{"formula": "fluorinated alpha-Al2O3(0001), 15.3 F/nm²", "case": "reaction Al* + 3 F* + 2 HCOOH(g) → Al vacancy + AlF(HCOO)2(g) + 2 HF(g) at a top Al atom (originally bonded to 3 O and 3 F), 1.37 nm² cell", "xc": "rev-vdW-DF2//r2SCAN+rVV10", "remark": "r2SCAN+rVV10 missed its lab check on which materials etch", "overall reaction energy, normalised to the number of atoms removed [eV]": 3.93}
{"formula": "amorphous-phase InGaZnO4", "case": "In atom (bonded to 6 O; 2.54 Å from the defect) at interstitial H (charge +1; as a hydroxyl; nearest metals Zn at 2.3 Å, Zn at 2.4 Å, Zn at 2.5 Å, In at 2.5 Å and In at 2.7 Å)", "xc": "r²SCAN", "remark": "such values missed their lab check, which had only other elements; a learned potential made the glass", "¹¹⁵In nuclear quadrupole coupling constant (C_Q) [MHz]": 148, "asymmetry ηQ of the quadrupole coupling tensor": 0.60}
{"formula": "amorphous sp²-BN", "case": "reaction B-N + H2 → B-H + H-N of one molecule with one B-N bond, at one 1.44 Å bond picked as typical, with the attacked B bonded to 3 N, and the leaving N to 3 B at angles of 110° and 119° to the bond", "xc": "transition-state theory on r2SCAN+rVV10", "remark": "not checked against measurements; the glass is a bond-switching model; other bonds change too; no tunnelling or back reaction", "log₁₀(k0/s⁻¹) at 25 °C, with the zero-point term absorbed into the prefactor k0": 10.5, "intrinsic rate constant at 400 °C with the molecule in place at the bond (log10 of the value in s⁻¹)": -4.3, "log10 of the rate in s⁻¹, normalized per bond, at the equilibrium gas loading for 1 bar and 400 °C": -9.1, "log₁₀(k0/s⁻¹) at 400 °C, with the zero-point term absorbed into the prefactor k0": 10.8, "intrinsic rate constant at 900 °C with the molecule in place at the bond (log10 of the value in s⁻¹)": 2.1, "log10 of the rate in s⁻¹, normalized per bond, at the equilibrium gas loading for 1 bar and 900 °C": -2.5}
{"formula": "silanol-terminated SiO2 (α-cristobalite, (101) face) with 4.9 single ≡Si–OH sites per nm²", "case": "Hf atom (in C12H15Hf; bonded to H and 10 C, and to O of the surface) of the adsorbed product of the step O-Hf(MeCp)2(OMe)* → O-HfH(MeCp)2* + H2C=O (earlier: Hf(MeCp)2Me(OMe) binds at O-H and loses Me as CH4), coverage 0.61 per nm²", "xc": "PBEsol ΔSCF on r2SCAN+rVV10 geometries", "remark": "not checked against measurements; the product may have lower forms; less sure for a transition metal in a compound", "core-level Hf 4f7/2 binding-energy shift (relative to Hf bonded to O and 11 C in gaseous Hf(MeCp)2Me(OMe)) [eV]": 0.67}
{"formula": "one Ni atom on free-standing pristine graphene, at 2% biaxial tension", "xc": "rev-vdW-DF2 on r2SCAN+rVV10 geometries", "remark": "not checked against measurements", "Eb for penetration through the sheet, from the landing site [eV]": 7.03}
{"formula": "W (110), bare", "case": "reaction Hf(NMe2)4 → C8H23HfN4* + H* (by C-H scission; Hf(NMe2)4 = tetrakis(dimethylamido)hafnium) at a full inhibitor layer of butylphosphonic acid (bound by BuPO3H2 → PC4H10O3* + ½ H2; 5.4 per nm²), 1.48 nm² cell, gas at 10 Pa", "xc": "transition-state theory on r2SCAN+rVV10", "remark": "not checked against measurements; a structure isn't fully relaxed; from a constrained structure, not a true saddle; with estimated vibrations", "log10 A (s⁻¹), reaction from the adsorbed state, 250 °C": 8.5, "log10[k(250 °C)/s⁻¹] for the adsorbed precursor state reacting": -68.7}
{"formula": "the gas-phase dissociative ionization e⁻ + SiCl3(acac) → SiCl2(acac)⁺ + Cl + 2 e⁻", "case": "acac: acetylacetonato", "xc": "ωB97M-V//ωB97X-D3(BJ)", "remark": "not checked against measurements", "thermochemical reaction threshold ΔE(0 K) [eV]": 8.94}
{"formula": "bond scission step CH4* → CH3* + H* on the Al/Ni-terminated (110) facet of NiAl decorated with Al adatoms at 12.8 nm⁻²", "case": "0.94 nm² cell", "xc": "harmonic transition-state theory on r2SCAN+rVV10//rev-vdW-DF2", "remark": "the same calculation in rev-vdW-DF2 missed its lab check on clean surfaces' barriers", "log10 k_fwd (s⁻¹) at 200 °C": -5.2, "log10 k_fwd (s⁻¹) at 300 °C": -2.6, "log10 k_fwd (s⁻¹) at 400 °C": -0.7, "log10 of the reactive sticking probability at 300 °C": -13.7}
{"formula": "surface reaction between MoOF4* and Si(CH3)3* giving MoOF3* and SiF(CH3)3* on molybdenum (110)", "xc": "harmonic transition-state theory on optB88-vdW//rev-vdW-DF2", "remark": "the same calculation in rev-vdW-DF2 missed its lab check on barriers; only an estimate, as no saddle converged", "log10 of the forward rate constant in site⁻¹ s⁻¹ at 200 °C and unit coverages": 8.1, "log10 of the forward rate constant in site⁻¹ s⁻¹ at 300 °C and unit coverages": 9.1, "log10 of the forward rate constant in site⁻¹ s⁻¹ at 400 °C and unit coverages": 9.8, "log10 of the reverse rate coefficient in s⁻¹ per surface site at 300 °C, for unit coverages of the reacting species": 5.5}
{"formula": "elementary step CH2CN* + O* → CHCN* + OH* on Cu(111)", "xc": "r2SCAN+rVV10//rev-vdW-DF2", "remark": "not checked against measurements", "reaction energy at infinite separation of the adsorbed species [eV]": -0.18}
{"formula": "F-doped silicon oxide (SiOF) with 7 at.% F (amorphous Si36F8O68 model)", "case": "reaction Si-O + HF → Si-F + H-O of one molecule with one Si-O bond, at one 1.63 Å bond picked for a low transition state, with the attacked Si bonded to 4 O, and the leaving O to 2 Si at an angle of 132° to the bond", "xc": "transition-state theory on r2SCAN+rVV10", "remark": "not checked against measurements; the glass is a bond-switching model; the highest of 2 saddles; no tunnelling or back reaction", "log₁₀(k0/s⁻¹) at 25 °C, with the zero-point term absorbed into the prefactor k0": 12.7, "intrinsic rate constant at 400 °C with the molecule in place at the bond (log10 of the value in s⁻¹)": 3.9, "log10 of the rate in s⁻¹, normalized per bond, at the equilibrium gas loading for 1 bar and 400 °C": 1.3, "log₁₀(k0/s⁻¹) at 400 °C, with the zero-point term absorbed into the prefactor k0": 11.9, "intrinsic rate constant at 900 °C with the molecule in place at the bond (log10 of the value in s⁻¹)": 7.0, "log10 of the rate in s⁻¹, normalized per bond, at the equilibrium gas loading for 1 bar and 900 °C": 3.1}
{"formula": "zinc-blende AlAs", "sg": "F-43m", "case": "H migration by the interstitial mechanism, path: the lowest for long-range travel, charge -1", "xc": "HSE06", "remark": "not checked against measurements", "lowest principal value of the migration dipole tensor, P_saddle − ⟨P_ground⟩ with the ground state averaged over its orientations (positive when it dilates the lattice) [eV]": -4.3, "intermediate principal value of the saddle-point elastic dipole tensor relative to the orientation-averaged ground state (positive = expansive) [eV]": -3.5, "ΔP_max, largest principal elastic dipole of the transition state after subtracting the orientation-averaged ground-state dipole (positive for dilatation of the crystal) [eV]": 10.9}